Q: What does LAK + Landauer transport give for the Σ37 (743)[-111] symmetric tilt grain boundary in fcc Al (remark: the same calculation in r2SCAN missed its lab check)?
A: The specific resistance is 0.362 fΩ m², the average reflection probability R is 33.4 % and the area-normalised Landauer conductance, G/A is 0.9218 ×10¹⁵ S/m².